Computed values

Compound	Space group	Method	Volume [Å³ per atom]
ZrHfCN	I-4m2	PET-OMAD-S (machine-learned potential)	12.0
trigonal HfTiTaN3	P3m1, #156	LDA	10.2
CdZn3Se4	Cm	PBE	25.1
cubic Ba2PbHfO6	Fm-3m, #225	MACE-MPA-0 (machine-learned potential)	15.6